Calculated properties

r2SCAN meta-GGA gives the ordered W$_{0.6}$Mo$_{0.4}$Si$_{2}$(001) surface (space group C2/m) (14.8 Å thick layer) an E$_{vac}$ − E$_{F}$ of 5.09 eV.
PBEsol+D3(BJ) predicts that the antifluorite Mg$_{2}$Ge(311) surface (space group Fm-3m) (5.8 Å thick layer) (remark: doubtful) has an E$_{vac}$ − E$_{F}$ of 4.21 eV.
DFT-LDA predicts that Zn substituting for B in a sheet of AlBN2 (1 in 8) has an E$_{vac}$ − E$_{F}$ of 5.67 eV.
DFT (PBEsol) gives neutral gallium on the tellurium site in a sheet of GaTe (supercell of 36 atoms) (remark: doubtful) an E$_{vac}$ − E$_{F}$ of 4.70 eV.
r2SCAN meta-GGA predicts that the ReMoS$_{2}$Te$_{2}$(110) surface (space group Imm2) (15.1 Å thick layer) has an E$_{vac}$ − E$_{F}$ of 4.78 eV.
PW91 predicts that the (11-20) surface of BiPd (space group P63/mmc) (13.0 Å film) has an E$_{vac}$ − E$_{F}$ of 4.34 eV.
rev-vdW-DF2 gives the AgIrSi$_{2}$(100) surface (space group Pmn2$_{1}$) (3.6 Å thick layer) (remark: doubtful) an E$_{vac}$ − E$_{F}$ of 4.45 eV.
DFT (PBEsol) predicts that the MnP-type PdSi(010) surface (6.9 Å thick layer) has an E$_{vac}$ − E$_{F}$ of 4.71 eV.
DFT (PBE) predicts that the WGeSi(110) surface (space group I4mm) (11.6 Å thick layer) has an E$_{vac}$ − E$_{F}$ of 4.34 eV.
DFT-LDA gives the (11-20) surface of CrMo3C2N2 (space group P-6m2) (5.6 Å film) (remark: doubtful) an E$_{vac}$ − E$_{F}$ of 4.54 eV.
DFT (PBEsol) gives the Th$_{3}$Na(111) surface (space group Pm-3m) (5.7 Å thick layer) an E$_{vac}$ − E$_{F}$ of 3.52 eV.
DFT (PBEsol) gives the NbTiCN(110) surface (space group P4/mmm) (4.4 Å thick layer) an E$_{vac}$ − E$_{F}$ of 3.13 eV.
DFT (PBE) predicts that a two-dimensional crystal of PtTiSe$_{3}$Te (remark: doubtful) has an E$_{vac}$ − E$_{F}$ of 4.36 eV.
PBE+rVV10L predicts that the BiBaLi(11-20) surface (space group P-6m2) (4.9 Å thick layer) (remark: doubtful) has an E$_{vac}$ − E$_{F}$ of 2.14 eV.
DFT-LDA gives the β-Co(111) surface (10.0 Å thick layer) an E$_{vac}$ − E$_{F}$ of 5.23 eV. In the lab, Co (fcc, Fm-3m) shows a work function of 5 eV.
rSCAN gives a sheet of Ge2P2Te (space group P-3m1) (2 layers) an E$_{vac}$ − E$_{F}$ of 5.28 eV.